hexagonal LuTiVB6 in P-6m2, no. 187 by r²SCAN → modulus of rigidity (G) 231.7 GPa, Young's modulus 524 GPa
cubic CoO in Fm-3m, no. 225 by r²SCAN+U → modulus of rigidity (G) 79.7 GPa, Young's modulus 210 GPa [experiment: shear modulus 70 GPa (cubic, 293 K, polycrystal average from single-crystal data), Young's modulus 170 GPa (before the drop near the Néel temperature)]
orthorhombic Gd3Si2H4 in Cmmm, no. 65 by r²SCAN → modulus of rigidity (G) 60.9 GPa, Young's modulus 147 GPa
orthorhombic BaHgSe2 in Pmc21, no. 26 by r²SCAN+rVV10 → modulus of rigidity (G) 15 GPa, Young's modulus 39 GPa
tetragonal YBi2O4I in P4/mmm, no. 123 by r²SCAN → modulus of rigidity (G) 42 GPa, Young's modulus 105 GPa
CeSc3Al4 in R-3m by r²SCAN → modulus of rigidity (G) 42 GPa, Young's modulus 107 GPa
rhombohedral Li3CoCr3O8 in R-3m, no. 166 by r²SCAN+U → modulus of rigidity (G) 77 GPa, Young's modulus 191 GPa
hexagonal Zr2TiBi3 in P63/mmc, no. 194 by r²SCAN → modulus of rigidity (G) 39 GPa, Young's modulus 102 GPa
hexagonal HfTcP in P-62m, no. 189 by r²SCAN → modulus of rigidity (G) 122 GPa, Young's modulus 311 GPa
rhombohedral Ni10Si3O16 in R-3m, no. 166 by r²SCAN+U → modulus of rigidity (G) 107 GPa, Young's modulus 275 GPa
Ba(OH)2·H2O in Pmc21 by r²SCAN+rVV10 → modulus of rigidity (G) 19 GPa, Young's modulus 50 GPa
trigonal SrCd2As2 in P-3m1, no. 164 by r²SCAN → modulus of rigidity (G) 32 GPa, Young's modulus 79 GPa